Simulation summary

compound; symmetry; case; method; magnetization M [Bohr magnetons per atom]
IrCo2Ni2Al5; P4mm; (110)-oriented surface, 8.2 Å film; r²SCAN+rVV10; 0.14